{"formula": "Si(100)-(2×1), with one F on each dimer atom", "case": "etch step (*Si)2(*SiF)Si• + SF6(g) → (*Si)2(*SiF)SiF + SF5(g) (the dangling bond taking F from SF6), 1.18 nm² cell", "xc": "HSE06-D3(BJ)//r2SCAN+rVV10", "remark": "this method missed its lab check on barriers; semilocal DFT tends to lower or remove radicals' barriers", "intrinsic activation energy (relative to the adsorbed reactant) [eV]": 0.70, "energy of the TS referenced to the separated reactants [eV]": 0.45, "overall energy barrier, desorption included (largest energy rise from any state to any later state) [eV]": 0.70}
{"formula": "non-crystalline SiO₂ with 4.1 surface OH per nm²", "case": "reaction O-H* + (O)2GaMe* → (O)3Ga* + CH4 (later ligand exchange; following O-H* + GaMe3 → O-GaMe2* + CH4 and then O-H* + O-GaMe2* → (O)2GaMe* + CH4; the grafted Ga is bonded to two O of the surface), slab model with a 1.45 nm² lateral cell", "xc": "ωB97M-V//r2SCAN+rVV10", "remark": "r2SCAN+rVV10 missed its lab check on barriers; may be largely strain; one patch of a glass that a learned potential made", "E_act [eV]": 2.49, "reverse barrier from the adsorbed products [eV]": 1.26}